{"compound": "Al₃Sc", "space_group": "Pm3̄m, #221", "system": "vacancy-mediated migration of Hf, begun from Hf on an Al site and an Al vacancy, lowest pair configuration with Hf relocated to an Sc site", "method": "optB86b-vdW on r2SCAN geometries", "remark": "not checked against measurements; an upper bound; activation energies built on it missed their lab check", "activation energy for migration in three dimensions [eV]": 1.26, "energy of the highest solute–vacancy exchange transition state above the lowest-energy solute–vacancy pair [eV]": 0.82}